Simulation summary

r2SCAN predicts that Ag4Au3Zn4 (Imm2) has an imaginary part of the dielectric constant due to interband transitions at 3 eV of 5.6 and an imaginary part of the dielectric constant due to interband transitions at 5 eV of 3.8.
r2SCAN shifted to the HSE06 gap gives Na2SrCeF8 (I-4m2) a n(0) of 1.53, an ε_inf of 2.34, an index of refraction at 589 nm of 1.55, a double refraction at long wavelengths of 0.006, a birefringence Δn at 589 nm of 0.007 and an Abbe no. of 35.